Crystal	Symmetry	System	Theory	Result
RuLaC2	#38	using the LaCoC2 cell parameters	PBEsol	average nearest-neighbor distance 1.840 Å; average distance from the Ru site to its 4 nearest neighbors 1.974 Å
eta-Sn4Au	#68	ε_biax = +1.6% in the (010) plane, all other strains zero	r2SCAN	average nearest-neighbor distance 2.913 Å; distance from tin to the closest atom in its first coordination shell 2.913 Å; largest Sn–ligand distance in the first coordination shell 3.106 Å
IrRbS2	#164	using the KIrS2 cell parameters	r2SCAN	average nearest-neighbor distance 2.592 Å; average distance from the Rb site to its 14 nearest neighbors 3.432 Å
Zn2GeO4	I-42d	on the lattice of Zn2SiO4	r2SCAN	average nearest-neighbor distance 1.801 Å; average distance from the Ge site to its 4 nearest neighbors 1.748 Å